Simulation summary

DFT (r2SCAN) predicts that tetragonal Ag₃Cu [I4/mmm] (in the unit cell of Pd₃Cu) has a resistivity times mean free path, ρλ (in the basal plane) of 7.941 10⁻¹⁶ Ω m² and a resistivity times mean free path, ρλ (along c) of 7.631 10⁻¹⁶ Ω m².